Relaxed structures from a DFT study of these cases:
- Fe on Ga's site with added H near the interface of amorphous SiO2 on amorphous InGaZnO4
- Fe on Ga's site near the interface of amorphous SiO2 on amorphous InGaZnO4

They can include metastable forms and reference structures, such as a clean host or a free molecule. Learned potentials proposed many of the starting structures, and made any amorphous part.

A periodic cell (FeGa19In20O150Si35Zn20, charge -1, net moment 4 μB), relaxed in r2SCAN:
245
Lattice="11 0 0 0 11 0 0 0 26.3236" pbc="T T T"
O 4.771 10.323 0.035
Si 9.323 10.083 0.105
O 7.632 9.989 0.158
O 9.779 0.559 0.408
O 6.742 1.909 0.39
O 1.551 7.496 0.503
Zn 8.856 2.154 0.623
O 4.649 3.752 0.567
Zn 0.469 5.792 0.594
Ga 6.295 0.177 0.727
O 2.166 2.529 0.723
O 2.122 10.465 0.799
In 5.411 5.813 0.939
O 9.568 6.03 1.002
O 6.668 7.476 1.149
O 10 9.045 1.179
In 8.653 7.563 1.944
Ga 0.917 8.72 1.917
Zn 3.004 3.898 1.988
In 1.913 1.023 2.199
O 9.049 3.247 2.188
O 1.078 4.751 2.2
O 6.078 10.801 2.485
O 4.304 5.412 2.68
Zn 4.644 9.387 2.692
O 2.702 8.463 2.824
Ga 10.697 3.63 2.865
O 10.953 7.483 3.093
O 0.745 10.26 3.135
O 6.02 2.864 3.155
O 0.454 2.028 3.315
O 3.532 10.939 3.31
O 3.155 2.547 3.444
Zn 7.877 2.5 3.503
Zn 3.674 7.008 3.735
O 8.177 8.559 3.708
Ga 5.575 4.53 3.784
O 7.036 5.654 3.913
Zn 0.808 5.922 3.926
Zn 7.418 10.303 3.868
In 5.048 1.228 4.003
Ga 2.266 9.857 4.142
O 8.579 0.83 4.242
O 5.145 8.232 4.231
O 10.374 4.544 4.501
In 10.663 0.616 4.659
In 9.983 8.196 4.819
O 2.438 6.157 4.949
Zn 6.844 7.423 4.876
Ga 2.577 2.232 5.18
O 6.169 10.907 5.273
O 1.78 0.577 5.39
In 8.409 4.948 5.387
O 4.79 4.591 5.45
O 7.309 3.144 5.577
O 2.694 9.031 5.696
O 10.624 9.853 5.793
O 4.279 1.913 5.933
O 8.629 6.965 5.89
Zn 5.035 9.348 5.941
O 0.242 7.005 6.111
O 10.141 1.862 6.314
O 1.877 3.587 6.263
Zn 10.885 3.66 6.313
Ga 3.177 4.981 6.282
In 7.944 1.222 6.369
Ga 1.957 7.537 6.501
Ga 5.651 3.49 6.729
O 6.202 7.944 6.884
In 2.011 10.5 7.247
O 9.468 4.761 7.293
O 3.195 6.446 7.416
Ga 10.025 6.62 7.497
O 8.154 10.462 7.475
O 6.159 1.819 7.622
O 4.258 10.146 7.576
Ga 4.529 0.964 7.683
O 6.575 4.903 7.665
Zn 10.031 9.829 7.656
O 4.015 3.939 7.916
Ga 7.517 8.764 7.89
Zn 5.352 6.585 8.083
O 2.772 1.277 8.238
O 1.612 8.609 8.157
Zn 10.406 1.668 8.336
O 9.236 8.107 8.31
O 8.522 2.199 8.443
Ga 2.447 3.054 8.509
O 0.341 10.985 8.467
Ga 7.974 4.019 8.591
O 0.408 6.127 8.747
O 0.606 3.233 8.792
Ga 6.874 1.43 9.408
In 2.273 6.988 9.405
O 4.371 7.613 9.496
O 6.853 9.033 9.604
O 5.074 0.692 9.698
Ga 10.79 4.667 9.654
In 4.784 9.595 9.734
O 6.683 3.254 9.934
Zn 4.934 4.186 9.875
O 8.96 4.891 9.919
Zn 0.952 9.68 9.983
O 3.222 3.067 10.289
O 6.151 5.888 10.543
O 3.363 5.62 10.622
O 2.864 10.122 10.741
O 10.325 10.328 10.848
O 7.699 0.662 10.878
In 8.392 9.573 10.88
In 3.188 1.132 10.963
O 1.366 8.034 11.097
Fe 7.889 5.819 11.229
O 0.511 4.977 11.334
Ga 4.718 6.723 11.329
O 9.765 2.522 11.426
Zn 2.34 4.259 11.541
O 8.957 7.316 11.65
Ga 10.579 0.9 11.799
In 7.732 2.653 11.809
O 1.284 1.601 11.938
O 4.745 8.484 12.052
In 0.129 6.913 12.342
O 5.707 2.499 12.366
Zn 10.546 3.848 12.618
O 7.624 4.623 12.648
In 2.682 8.941 12.718
O 7.56 9.453 12.804
O 3.6 1.096 13.063
O 4.533 5.703 13.107
O 9.928 0.06 13.391
O 2.16 6.872 13.408
Si 5.102 1.522 13.548
O 2.413 4.166 13.481
Zn 8.5 7.887 13.542
Ga 5.75 9.187 13.52
Zn 7.909 0.204 13.614
O 5.927 0.12 13.66
O 10.221 5.51 13.652
O 10.392 8.392 13.702
O 1.362 10.168 13.77
In 5.933 4.212 13.904
Si 3.079 5.621 13.911
In 1.885 2.021 13.968
O 8.203 2.079 14.011
O 10.842 2.682 14.143
Si 10.822 9.892 14.136
O 6.641 7.753 14.411
O 4.072 9.211 14.513
O 5.086 2.517 14.798
Si 9.448 2.535 14.969
Si 9.742 5.444 15.192
O 8.64 6.636 15.432
O 9.071 4.016 15.532
O 6.329 5.298 15.548
O 3.379 5.653 15.506
Si 6.988 6.723 15.63
O 10.35 10.032 15.699
O 2.103 2.019 15.953
O 0.024 5.669 16.138
Si 4.045 9.691 16.075
O 9.702 1.548 16.222
O 5.368 10.596 16.283
O 2.732 10.517 16.504
O 7.887 10.748 16.508
Si 9.489 0.005 16.653
Si 3.572 5.12 17.024
Si 2.465 1.009 17.122
O 4.385 3.748 17.07
O 6.637 7.401 17.055
O 4.205 8.461 17.101
Si 6.498 0.186 17.249
O 6.311 1.788 17.391
Si 0.564 5.503 17.636
O 2.078 4.941 17.655
Si 4.958 2.528 17.929
Si 5.244 7.502 17.878
O 3.783 1.418 17.996
O 4.433 6.115 17.981
O 1.266 0.952 18.208
O 9.935 10.753 18.18
O 0.546 6.995 18.28
O 10.575 4.543 18.496
O 6.432 10.549 18.739
Si 10.925 0.709 19.039
O 10.071 2.062 19.293
O 5.717 8.082 19.328
O 5.352 3.085 19.409
O 2.585 8.107 19.602
Si 1.138 7.383 19.718
Si 10.338 3.571 19.765
Si 5.847 9.607 19.905
O 4.322 9.963 20.343
O 3.124 4.02 20.424
O 0.295 0.033 20.452
O 0.149 8.4 20.495
O 1.328 6.03 20.571
O 0.658 3.514 20.686
Si 4.705 3.847 20.66
O 9.11 4.106 20.699
O 5.277 5.355 20.86
Si 3.319 8.815 20.869
Si 1.777 4.578 21.09
Si 0.6 9.724 21.33
O 6.715 9.769 21.25
O 4.046 7.646 21.739
O 2.167 9.561 21.723
O 4.957 3.002 22.014
Si 5.024 6.4 22.069
Si 8.82 3.96 22.285
O 6.486 6.962 22.416
O 7.535 3.025 22.534
O 1.934 4.721 22.684
O 10.812 9.832 22.712
O 8.902 8.039 22.838
Si 6.741 10.356 22.781
O 6.063 0.825 22.864
Si 6.099 2.424 22.995
O 10.155 3.417 23.01
O 8.539 5.409 23.011
O 8.321 10.601 23.102
Si 7.857 6.881 23.226
O 4.388 5.557 23.326
Si 9.427 9.474 23.416
O 6.079 9.351 23.832
Si 2.93 5.074 23.894
O 5.764 2.882 24.513
Si 10.577 3.443 24.584
O 2.373 6.375 24.697
O 0.753 2.359 24.811
O 2.975 3.717 24.789
O 7.588 6.926 24.831
O 9.703 9.414 24.995
O 3.008 0.945 25.111
O 2.843 9.104 25.069
O 10.919 4.936 25.165
O 9.149 3.172 25.342
Si 2.258 2.385 25.432
In 8.715 5.272 25.655
Si 2.758 7.593 25.703
In 6.194 8.463 25.653
Si 3.168 10.497 25.889
Si 5.951 3.22 26.087
O 4.309 7.291 26.186
O 6.875 4.564 26.29

A periodic cell (FeGa19In20O150Si35Zn20, charge +3, net moment 2 μB), relaxed in r2SCAN:
245
Lattice="11 0 0 0 11 0 0 0 26.3236" pbc="T T T"
Si 9.313 10.101 0.104
O 4.72 10.272 0.143
O 7.627 9.988 0.177
O 6.739 1.906 0.43
O 9.759 0.564 0.528
O 1.557 7.471 0.512
Zn 8.842 2.173 0.618
O 4.663 3.762 0.592
Zn 0.457 5.795 0.573
Ga 6.277 0.168 0.719
O 2.16 2.515 0.732
O 2.048 10.404 0.809
In 5.418 5.814 0.904
O 9.543 6.016 0.99
O 6.642 7.496 1.157
O 10.006 9.048 1.16
Zn 3.026 3.891 1.946
In 8.631 7.584 1.881
Ga 0.933 8.756 1.855
In 1.861 1.013 2.172
O 9.078 3.233 2.213
O 1.076 4.754 2.206
O 6.051 10.835 2.498
Zn 4.589 9.423 2.603
O 4.314 5.447 2.674
O 2.713 8.482 2.821
Ga 10.722 3.639 2.889
O 10.979 7.501 3.072
O 0.714 10.267 3.146
O 6.029 2.892 3.195
O 3.486 10.966 3.3
O 0.485 2.052 3.387
O 3.163 2.579 3.438
Zn 7.864 2.498 3.473
Zn 3.685 7.032 3.717
O 8.188 8.59 3.667
Ga 5.563 4.566 3.772
Zn 7.395 10.316 3.838
O 7.03 5.679 3.91
Zn 0.835 5.945 3.871
In 5.007 1.253 3.962
Ga 2.244 9.859 4.131
O 8.546 0.852 4.247
O 5.146 8.292 4.214
O 10.381 4.55 4.535
In 10.635 0.62 4.668
Zn 6.854 7.468 4.819
In 9.998 8.207 4.77
O 2.433 6.183 4.952
Ga 2.526 2.229 5.133
In 8.424 4.986 5.346
O 6.169 10.957 5.267
O 1.738 0.582 5.406
O 4.783 4.636 5.448
O 7.303 3.211 5.637
O 2.672 9.047 5.699
O 10.592 9.856 5.792
O 4.233 1.912 5.902
O 8.626 6.996 5.853
Zn 5.023 9.381 5.903
O 0.232 7.035 6.12
O 10.068 1.857 6.345
O 1.842 3.572 6.279
Ga 3.149 4.978 6.252
In 7.885 1.249 6.362
Zn 10.826 3.652 6.351
Ga 1.952 7.542 6.493
Ga 5.642 3.542 6.71
O 6.204 8 6.857
In 1.956 10.491 7.237
O 9.398 4.82 7.338
O 3.208 6.45 7.412
Ga 10.017 6.661 7.489
O 4.272 10.156 7.549
O 8.13 10.51 7.492
Ga 4.482 0.986 7.616
O 6.099 1.884 7.622
Zn 9.989 9.84 7.634
O 6.472 4.961 7.753
O 3.946 3.909 7.861
Zn 5.275 6.639 7.946
Ga 7.498 8.806 7.898
O 2.723 1.244 8.222
O 1.64 8.607 8.186
O 9.207 8.121 8.311
Zn 10.299 1.643 8.361
Ga 2.336 3.027 8.372
O 8.444 2.29 8.503
O 0.289 10.978 8.484
Ga 7.939 4.11 8.591
O 0.507 3.235 8.718
O 0.432 6.142 8.74
Ga 6.759 1.579 9.406
In 2.329 6.973 9.41
O 4.447 7.577 9.521
Ga 10.823 4.687 9.646
O 6.835 9.115 9.609
O 5.009 0.735 9.678
Zn 4.778 4.08 9.736
In 4.756 9.61 9.688
O 6.593 3.401 10.008
O 8.974 4.94 9.979
Zn 0.881 9.614 9.972
O 3.078 3.047 10.188
O 3.552 5.541 10.595
O 2.825 10.082 10.683
In 3.082 1.105 10.828
O 6.459 6.3 10.804
O 10.264 10.347 10.846
O 7.572 0.79 10.857
In 8.265 9.83 10.891
O 1.397 7.984 11.105
O 0.588 4.954 11.313
Fe 7.96 5.755 11.295
O 9.751 2.532 11.447
Ga 4.744 6.74 11.414
Zn 2.421 4.235 11.541
Ga 10.562 0.9 11.837
O 8.949 7.014 11.763
O 1.264 1.591 11.929
In 7.742 2.614 11.899
O 4.739 8.507 12.057
O 5.751 2.583 12.523
In 0.317 6.825 12.455
Zn 10.687 3.792 12.617
O 7.619 4.721 12.581
In 2.716 9.021 12.72
O 7.605 9.42 12.826
O 3.62 1.015 12.908
O 4.57 5.683 13.124
O 9.879 0.043 13.399
O 2.24 6.885 13.442
Si 5.064 1.442 13.528
O 2.445 4.157 13.468
Ga 5.762 9.149 13.539
O 5.965 0.096 13.623
Zn 8.529 7.886 13.616
O 10.417 8.386 13.586
O 10.297 5.45 13.658
O 1.343 10.215 13.739
Zn 7.911 0.152 13.925
Si 3.112 5.601 13.94
In 1.929 1.91 13.957
O 8.219 2.106 14.035
O 10.89 2.62 14.126
In 5.737 4.109 14.087
Si 10.812 9.879 14.111
O 6.635 7.698 14.4
O 4.077 9.221 14.5
O 4.859 2.363 14.824
Si 9.505 2.528 14.981
Si 9.811 5.434 15.208
O 8.684 6.63 15.362
O 9.149 4.006 15.544
O 6.463 5.208 15.54
O 3.47 5.583 15.51
Si 7.028 6.681 15.623
O 10.329 9.961 15.668
O 2.142 1.978 15.939
O 0.075 5.703 16.145
Si 4.067 9.662 16.087
O 9.766 1.504 16.192
O 5.392 10.573 16.251
O 7.894 10.777 16.375
O 2.751 10.485 16.506
Si 9.509 10.972 16.637
O 6.671 7.331 17.043
Si 2.479 0.969 17.144
O 4.43 3.718 17.07
Si 3.597 5.083 17.065
O 4.258 8.415 17.073
Si 6.518 0.167 17.227
O 6.313 1.764 17.379
O 2.095 4.911 17.644
Si 0.587 5.505 17.664
Si 5.284 7.466 17.89
O 3.785 1.4 18.009
Si 4.974 2.502 17.966
O 4.463 6.086 17.994
O 1.229 0.934 18.156
O 9.905 10.738 18.167
O 0.586 6.992 18.297
O 10.581 4.537 18.485
O 6.509 10.496 18.693
Si 10.9 0.705 19.033
O 10.058 2.064 19.269
O 5.773 8.059 19.317
O 5.366 3.062 19.434
O 2.619 8.089 19.61
Si 1.169 7.374 19.745
Si 10.335 3.571 19.764
Si 5.892 9.591 19.888
O 4.36 9.957 20.283
O 0.301 0.03 20.427
O 3.128 4 20.406
O 0.183 8.397 20.513
O 1.345 6.013 20.587
O 0.658 3.497 20.678
Si 4.705 3.846 20.674
O 9.116 4.117 20.706
O 5.269 5.359 20.863
Si 3.352 8.831 20.858
Si 1.784 4.552 21.09
O 6.733 9.771 21.245
Si 0.631 9.735 21.325
O 4.082 7.677 21.75
O 2.204 9.601 21.699
O 4.946 3.021 22.042
Si 5.034 6.409 22.07
Si 8.823 3.969 22.289
O 6.506 6.955 22.421
O 7.529 3.055 22.554
O 1.95 4.668 22.689
O 10.838 9.856 22.706
Si 6.75 10.373 22.77
O 6.068 0.837 22.855
O 8.925 8.053 22.87
Si 6.099 2.432 22.998
O 10.155 3.404 23.015
O 8.567 5.412 23.066
O 8.329 10.618 23.094
Si 7.874 6.896 23.229
O 4.393 5.572 23.337
Si 9.449 9.507 23.401
O 6.077 9.387 23.843
Si 2.948 5.04 23.887
O 5.772 2.867 24.535
Si 10.591 3.414 24.573
O 2.363 6.316 24.724
O 0.76 2.335 24.822
O 2.999 3.686 24.802
O 7.587 6.942 24.842
O 9.724 9.498 24.991
O 2.834 9.071 25.077
O 3.006 0.906 25.163
O 10.907 4.915 25.173
Si 2.268 2.362 25.431
O 9.168 3.153 25.36
In 8.712 5.271 25.595
In 6.185 8.452 25.622
Si 2.756 7.553 25.692
Si 3.133 10.45 25.91
Si 5.958 3.216 26.095
O 4.313 7.276 26.177
O 6.898 4.55 26.316

A periodic cell (FeGa19In20O150Si35Zn20, charge +1), relaxed in r2SCAN:
245
Lattice="11 0 0 0 11 0 0 0 26.3236" pbc="T T T"
Si 9.312 10.093 0.12
O 4.728 10.285 0.087
O 7.619 9.977 0.189
O 6.715 1.898 0.421
O 9.762 0.555 0.497
O 1.536 7.471 0.519
Zn 8.833 2.156 0.612
O 4.634 3.753 0.582
Zn 0.436 5.782 0.593
Ga 6.267 0.161 0.725
O 2.135 2.514 0.733
O 2.068 10.423 0.811
In 5.392 5.806 0.919
O 9.531 6.019 1.007
O 6.633 7.476 1.158
O 9.993 9.031 1.175
In 8.622 7.574 1.906
Ga 0.895 8.729 1.889
Zn 2.989 3.886 1.964
In 1.846 1.008 2.183
O 9.047 3.233 2.2
O 1.047 4.743 2.223
O 6.026 10.808 2.492
O 4.283 5.428 2.676
Zn 4.575 9.4 2.656
O 2.672 8.466 2.832
Ga 10.677 3.626 2.896
O 10.94 7.483 3.098
O 0.694 10.261 3.139
O 5.995 2.87 3.176
O 3.47 10.944 3.314
O 0.465 2.047 3.392
O 3.136 2.554 3.433
Zn 7.842 2.488 3.464
Zn 3.641 7.01 3.734
O 8.154 8.566 3.684
Ga 5.535 4.538 3.778
Zn 7.375 10.304 3.849
O 6.996 5.655 3.924
Zn 0.784 5.919 3.91
In 4.991 1.234 3.977
Ga 2.213 9.853 4.145
O 8.532 0.837 4.237
O 5.108 8.254 4.221
O 10.335 4.537 4.542
In 10.608 0.612 4.668
Zn 6.815 7.442 4.838
In 9.956 8.185 4.801
O 2.398 6.159 4.961
Ga 2.495 2.218 5.136
O 6.137 10.937 5.267
O 1.718 0.561 5.398
O 4.736 4.601 5.44
In 8.376 4.96 5.384
O 7.26 3.177 5.609
O 2.629 9.024 5.702
O 10.575 9.842 5.79
O 4.205 1.906 5.902
O 8.59 6.973 5.873
Zn 5.005 9.37 5.915
O 0.2 7.011 6.136
O 10.05 1.843 6.341
O 1.803 3.561 6.262
Ga 3.115 4.955 6.269
In 7.866 1.232 6.351
Zn 10.797 3.641 6.372
Ga 1.92 7.524 6.511
Ga 5.596 3.498 6.699
O 6.174 7.973 6.862
In 1.929 10.474 7.242
O 9.374 4.8 7.352
O 3.169 6.425 7.422
Ga 9.988 6.638 7.514
O 8.108 10.484 7.465
Ga 4.444 0.964 7.625
O 6.07 1.838 7.604
Zn 9.969 9.834 7.639
O 4.222 10.138 7.56
O 6.449 4.931 7.692
O 3.908 3.886 7.869
Ga 7.473 8.784 7.888
Zn 5.287 6.603 7.989
O 2.687 1.238 8.199
O 1.611 8.586 8.192
O 9.185 8.117 8.311
Zn 10.273 1.636 8.37
Ga 2.305 3.007 8.417
O 8.415 2.272 8.475
O 0.266 10.969 8.484
Ga 7.869 4.093 8.622
O 0.472 3.238 8.725
O 0.385 6.124 8.767
Ga 6.746 1.518 9.384
In 2.305 6.942 9.42
O 4.412 7.573 9.503
O 6.81 9.11 9.591
O 4.982 0.716 9.681
Ga 10.739 4.674 9.668
In 4.73 9.595 9.695
Zn 4.76 4.064 9.76
O 6.55 3.334 9.951
O 8.878 4.933 9.983
Zn 0.89 9.607 9.98
O 3.057 3.019 10.21
O 3.55 5.527 10.586
O 6.458 6.173 10.605
O 2.825 10.078 10.717
O 7.599 0.74 10.818
In 3.112 1.096 10.919
In 8.29 9.754 10.858
O 10.279 10.311 10.865
O 1.387 7.965 11.095
O 0.552 4.938 11.313
Fe 7.954 5.779 11.326
Ga 4.831 6.715 11.342
O 9.775 2.488 11.41
Zn 2.389 4.248 11.532
O 8.985 7.09 11.745
Ga 10.584 0.869 11.846
In 7.752 2.613 11.816
O 1.277 1.565 11.967
O 4.759 8.48 12.04
O 5.752 2.539 12.429
In 0.227 6.837 12.409
Zn 10.619 3.787 12.61
O 7.682 4.626 12.58
In 2.713 8.935 12.719
O 7.597 9.439 12.795
O 3.628 1.07 12.992
O 4.599 5.683 13.097
O 9.914 0.028 13.418
O 2.228 6.845 13.398
Si 5.109 1.488 13.54
O 2.474 4.144 13.457
Ga 5.766 9.164 13.517
O 5.959 0.101 13.632
Zn 8.523 7.876 13.553
O 10.3 5.438 13.669
O 10.413 8.364 13.652
O 1.366 10.145 13.747
Zn 7.922 0.16 13.81
Si 3.142 5.593 13.91
In 1.932 1.982 13.986
O 8.225 2.086 14.006
In 5.904 4.148 13.963
O 10.875 2.632 14.128
Si 10.834 9.855 14.136
O 6.661 7.729 14.395
O 4.09 9.201 14.498
O 5.03 2.446 14.813
Si 9.487 2.517 14.971
Si 9.791 5.42 15.204
O 8.678 6.618 15.382
O 9.116 3.994 15.538
O 6.406 5.256 15.529
O 3.446 5.608 15.496
Si 7.027 6.702 15.617
O 10.358 9.973 15.696
O 2.111 1.992 15.961
Si 4.067 9.67 16.074
O 9.743 1.507 16.199
O 0.056 5.674 16.151
O 5.391 10.579 16.256
O 7.898 10.753 16.43
O 2.752 10.493 16.492
Si 9.509 10.972 16.646
Si 3.601 5.093 17.036
O 6.672 7.366 17.038
Si 2.473 0.977 17.134
O 4.411 3.719 17.072
O 4.246 8.434 17.083
Si 6.516 0.166 17.234
O 6.319 1.764 17.395
O 2.103 4.934 17.646
Si 0.586 5.497 17.657
Si 4.968 2.5 17.95
Si 5.281 7.478 17.876
O 3.79 1.391 18.004
O 4.471 6.091 17.974
O 1.26 0.903 18.198
O 9.917 10.735 18.178
O 0.562 6.986 18.295
O 10.595 4.527 18.497
O 6.479 10.504 18.71
Si 10.916 0.69 19.042
O 10.073 2.051 19.277
O 5.757 8.057 19.319
O 5.356 3.063 19.426
O 2.598 8.086 19.608
Si 1.15 7.369 19.738
Si 10.341 3.557 19.768
Si 5.874 9.586 19.894
O 4.344 9.944 20.306
O 3.122 4.002 20.42
O 0.277 0.02 20.456
O 0.164 8.387 20.515
O 1.331 6.01 20.582
O 0.657 3.49 20.693
Si 4.701 3.836 20.67
O 9.113 4.099 20.701
O 5.269 5.346 20.87
Si 3.333 8.815 20.862
Si 1.776 4.554 21.095
Si 0.612 9.719 21.337
O 6.721 9.764 21.25
O 4.057 7.652 21.747
O 2.186 9.579 21.708
O 4.944 3.001 22.033
Si 5.021 6.395 22.076
Si 8.816 3.961 22.286
O 6.485 6.955 22.428
O 7.525 3.038 22.545
O 1.935 4.688 22.691
O 10.831 9.822 22.727
Si 6.748 10.36 22.777
O 6.066 0.825 22.868
O 8.904 8.041 22.87
Si 6.095 2.423 23.001
O 10.149 3.412 23.015
O 8.544 5.407 23.036
O 8.328 10.607 23.093
Si 7.856 6.881 23.234
O 4.381 5.557 23.34
Si 9.436 9.485 23.418
O 6.083 9.367 23.845
Si 2.928 5.048 23.897
O 5.76 2.871 24.529
Si 10.562 3.425 24.585
O 2.357 6.334 24.721
O 0.731 2.338 24.824
O 2.969 3.69 24.801
O 7.573 6.921 24.844
O 9.698 9.459 25.005
O 2.985 0.917 25.146
O 2.816 9.077 25.08
O 10.897 4.915 25.187
O 9.126 3.156 25.338
Si 2.238 2.365 25.434
In 8.698 5.259 25.635
In 6.182 8.45 25.64
Si 2.738 7.563 25.707
Si 3.131 10.463 25.904
Si 5.936 3.211 26.097
O 4.294 7.281 26.192
O 6.867 4.549 26.32

A periodic cell (FeGa19In20O150Si35Zn20, charge +1), relaxed in r2SCAN:
245
Lattice="11 0 0 0 11 0 0 0 26.3236" pbc="T T T"
O 6.879 4.538 0.042
Si 9.327 10.068 0.116
O 4.741 10.27 0.069
O 7.633 9.95 0.186
O 6.708 1.877 0.406
O 9.771 0.534 0.488
O 1.536 7.463 0.52
Zn 8.83 2.127 0.568
O 4.631 3.749 0.575
Zn 0.443 5.772 0.561
Ga 6.276 0.136 0.716
O 2.147 2.493 0.714
O 2.102 10.413 0.811
In 5.38 5.793 0.944
O 9.539 6.01 0.991
O 6.613 7.471 1.159
O 10.002 9.011 1.182
In 8.608 7.559 1.871
Ga 0.904 8.696 1.9
Zn 2.991 3.853 1.959
O 9.028 3.225 2.145
In 1.883 0.99 2.179
O 1.049 4.713 2.183
O 6.034 10.771 2.484
O 4.257 5.404 2.694
Zn 4.58 9.356 2.656
Ga 10.664 3.599 2.834
O 2.687 8.434 2.841
O 5.967 2.842 3.148
O 10.97 7.445 3.111
O 0.717 10.234 3.12
O 0.436 2.012 3.322
O 3.496 10.902 3.337
O 3.116 2.509 3.435
Zn 7.825 2.489 3.414
O 8.152 8.524 3.657
Ga 5.507 4.497 3.789
Zn 3.617 6.978 3.784
Zn 7.415 10.276 3.808
O 6.974 5.61 3.903
Zn 0.814 5.856 3.864
In 5.019 1.192 3.981
O 8.532 0.838 4.186
O 5.105 8.221 4.241
Ga 2.218 9.827 4.155
O 10.329 4.494 4.489
In 10.608 0.572 4.583
Zn 6.814 7.403 4.808
In 9.938 8.087 4.799
O 2.357 6.124 5.005
Ga 2.526 2.155 5.165
O 6.209 10.9 5.272
O 1.704 0.509 5.39
In 8.361 4.921 5.362
O 4.715 4.572 5.456
O 7.245 3.138 5.562
O 2.593 8.974 5.708
O 10.461 9.813 5.7
O 4.242 1.854 5.891
O 8.547 6.94 5.857
Zn 5.036 9.341 5.917
O 1.78 3.5 6.245
O 0.161 7.032 6.236
In 7.851 1.195 6.308
Zn 10.787 3.506 6.261
Ga 3.085 4.897 6.304
O 10.037 1.692 6.364
Ga 1.908 7.496 6.57
Ga 5.605 3.474 6.709
O 6.148 7.943 6.888
O 9.426 4.642 7.236
In 2.022 10.434 7.266
O 3.174 6.386 7.446
Zn 9.974 10.204 7.478
O 8.093 10.358 7.542
O 6.117 1.805 7.572
Ga 10.047 6.394 7.557
O 4.262 10.084 7.551
Ga 4.501 0.905 7.651
O 6.48 4.899 7.682
O 3.904 3.856 7.881
Zn 5.227 6.548 7.943
Ga 7.444 8.686 7.934
O 2.744 1.221 8.149
O 1.649 8.569 8.234
Zn 10.32 1.697 8.483
O 8.441 2.248 8.478
Ga 2.338 2.946 8.512
O 8.736 7.397 8.502
O 0.34 10.99 8.457
Ga 7.877 4.075 8.69
O 0.438 6.05 8.825
O 0.523 3.216 8.877
Ga 6.815 1.476 9.354
In 2.336 6.951 9.477
O 4.46 7.57 9.513
O 5.095 0.612 9.608
Zn 4.759 4.059 9.822
Ga 10.73 4.649 9.81
O 7.061 8.791 9.792
In 4.833 9.551 9.836
O 6.541 3.292 9.924
O 8.9 5.116 9.875
Fe 8.052 6.865 10.091
Zn 1.006 9.747 10.093
O 3.116 2.996 10.259
O 3.558 5.525 10.649
O 6.572 6.134 10.592
O 7.619 0.689 10.807
O 2.958 10.196 10.844
O 10.418 10.582 10.845
O 1.459 8.04 11.119
In 8.5 9.819 11.052
In 3.405 1.193 11.22
O 9.651 2.627 11.34
Ga 4.932 6.691 11.349
O 8.988 7.569 11.337
Zn 2.245 4.175 11.546
O 0.435 4.986 11.491
In 7.537 2.567 11.834
Ga 10.643 1.152 11.875
O 1.376 1.77 11.998
O 4.879 8.498 12.041
O 5.416 2.119 12.109
In 0.393 6.884 12.514
Zn 9.828 4.145 12.624
O 7.743 4.402 12.73
In 2.824 9.007 12.771
O 7.681 9.483 12.939
O 4.756 5.726 13.105
O 9.981 0.156 13.372
O 3.513 1.02 13.382
O 2.359 6.891 13.397
Zn 8.559 7.734 13.428
O 2.574 4.219 13.455
O 10.373 8.452 13.498
Si 5.077 1.464 13.58
Ga 5.861 9.151 13.576
O 5.946 0.084 13.737
O 9.96 5.83 13.726
O 1.386 10.099 13.745
Si 3.292 5.631 13.889
Zn 7.929 0.158 13.972
In 1.821 2.237 14.038
O 10.742 2.89 13.999
O 8.183 2.046 14.092
In 6.231 4.313 14.106
Si 10.832 9.919 14.051
O 6.806 7.651 14.368
O 4.171 9.143 14.556
O 5.302 2.596 14.679
Si 9.458 2.594 14.956
Si 9.72 5.532 15.328
O 9.049 4.069 15.548
O 3.53 5.675 15.483
O 10.315 9.998 15.609
O 6.398 5.397 15.769
O 8.708 6.703 15.821
Si 7.067 6.826 15.772
O 2.053 2.173 16.016
O 9.845 1.564 16.147
O 0.129 5.62 16.094
Si 4.056 9.735 16.091
O 5.411 10.585 16.318
O 2.767 10.653 16.37
O 7.925 10.84 16.425
Si 9.551 0.03 16.593
O 4.487 3.771 17.045
Si 3.673 5.144 17.011
O 6.546 7.686 17.022
Si 2.474 1.089 17.107
O 4.082 8.559 17.193
Si 6.544 0.202 17.263
O 6.344 1.8 17.405
O 2.173 4.95 17.614
Si 0.655 5.496 17.617
Si 5.001 2.554 17.948
Si 5.186 7.613 17.907
O 3.804 1.468 17.975
O 4.493 6.166 17.969
O 9.968 10.764 18.116
O 1.304 0.928 18.211
O 0.627 6.992 18.249
O 10.648 4.546 18.468
O 6.507 10.553 18.748
Si 10.939 0.714 19.015
O 10.089 2.075 19.241
O 5.379 3.11 19.427
O 5.696 8.123 19.366
O 2.626 8.114 19.623
Si 10.362 3.578 19.736
Si 1.18 7.383 19.707
Si 5.868 9.65 19.929
O 0.257 0.031 20.432
O 3.128 3.999 20.418
O 4.34 10.015 20.361
O 0.175 8.394 20.472
O 1.353 6.022 20.554
O 0.664 3.504 20.679
Si 4.708 3.865 20.672
O 9.13 4.119 20.668
O 5.244 5.386 20.873
Si 3.336 8.859 20.884
Si 1.784 4.567 21.081
Si 0.596 9.728 21.309
O 6.731 9.801 21.278
O 2.164 9.605 21.709
O 4.051 7.697 21.782
O 4.962 3.028 22.032
Si 5.006 6.428 22.086
Si 8.829 3.969 22.253
O 6.476 6.97 22.439
O 7.543 3.037 22.51
O 1.933 4.706 22.679
O 10.805 9.825 22.694
Si 6.743 10.379 22.809
O 6.067 0.847 22.901
O 8.893 8.044 22.871
Si 6.113 2.447 22.998
O 10.16 3.417 22.986
O 8.544 5.408 23.011
Si 7.854 6.876 23.231
O 8.32 10.611 23.15
O 4.372 5.577 23.346
Si 9.433 9.482 23.423
Si 2.925 5.045 23.892
O 6.061 9.377 23.858
O 5.794 2.92 24.521
Si 10.561 3.414 24.558
O 2.345 6.316 24.736
O 0.732 2.329 24.808
O 2.971 3.675 24.779
O 7.573 6.902 24.844
O 9.73 9.433 25.006
O 2.989 0.902 25.124
O 2.82 9.062 25.074
O 10.889 4.902 25.171
O 9.12 3.139 25.301
Si 2.241 2.35 25.415
In 8.694 5.235 25.629
In 6.169 8.43 25.633
Si 2.737 7.552 25.707
Si 3.144 10.453 25.889
Si 5.943 3.21 26.102
O 4.289 7.264 26.196
